Computed values

CoFeMnSb (P21/m) by r2SCAN → magnetic moment per atom 2.1 μ_B/atom
Mo7Hf (C2/m), (11-2)-oriented surface by r2SCAN → electron work function 3.8 eV
La6Cu7Sb8 (R3), (12-32) surface by r2SCAN → surface formation energy 0.9 J/m2
RhAl16Ag15Se24S8 (P1) by r²SCANh (remark: the magnetic order is undecided) → largest local moment 1.36 μB, magnetisation μ_0M 0.02 T
LiCaZnSiC6 (P-3m1), (0001) surface by r2SCAN (remark: on the Ca side of (0001), next to Ca) → DFT-r2SCAN reaction barrier for H2 dissociation starting from the free molecule and clean surface 0.21 eV, r2SCAN energy of H2 fragments coadsorbed on neighboring sites -1.13 eV, energy of the H2 dissociation transition state with the r2SCAN functional 0.21 eV
Lu5Se6S2 (P4332) by r2SCAN → enthalpy of formation -2.0 eV per atom
V4Ti2C5 (P2/m) by r2SCAN → magnetic moment per atom 0.0 μ_B/atom
Pb2Ba3O3 (I4/mmm) by r²SCAN+rVV10 → magnetic moment per atom 0.0 μ_B/atom
CoCaSi2 (Cmcm), (061)-oriented surface, without spin polarization by r2SCAN → surface formation energy 1.2 J/m2
GdSb17As6TeS35 (P1) by r²SCAN+rVV10 (remark: the magnetic order is undecided) → magnetic moment per atom 0.1 μ_B/atom
CaTe (P63/mmc), (11-24) surface by r²SCAN+rVV10 → surface formation energy 0.7 J/m2
Ni4Cu3NdO12 (Immm), (001)-oriented surface by r2SCAN → surface formation energy 1.0 J/m2
Nb2TiS6 (P-3m1) by r²SCAN+rVV10 → enthalpy of formation -1.3 eV per atom
Sn2YLuBaSe (Pmmn) by r²SCAN+rVV10 → cell volume per atom 29 Å^3/atom
RhAcSi3 (C2/m) by r2SCAN → enthalpy of formation -0.8 eV per atom
Ni3ZnGa3Sn (R-3m) by r2SCAN → bulk modulus B_0 124 GPa
AlGaAs2O8 (P-1) by r²SCAN+rVV10 → electron band mass 0.32 mₑ
GaPt4Mn3 (I4/mmm) by r2SCAN → bulk modulus B_0 182 GPa
ScNi4Ge2 (P42/mnm), (201) surface, no spin by r2SCAN → electron work function 4.4 eV
Ta34CsS4 (P4/mmm) by r2SCAN → calculated VBM–CBM gap 0.0 eV
Sr3U2N6 (C2/m) by r2SCAN → r2SCAN electronic dielectric constant 7.67
Ca4N2Cl (R-3m) by r²SCAN+rVV10 → mass density 2.54 g/cc, formation energy ΔE_cp relative to the most competing phases 3 meV atom⁻¹, crystal binding energy relative to isolated atoms 4.30 eV per atom, Fermi-level density of states 0.11 per eV per atom
CoSe2 (P-3m1) by r²SCAN+rVV10 → enthalpy of formation -0.3 eV per atom [observed: CoSe2 (Pa-3): formation enthalpy = -105.5 kJ/mol (298.15 K, selected mean of calorimetric and electrochemical cell values)]
Al3ZnZr12 (Im-3m) by r2SCAN → bulk modulus B_0 101 GPa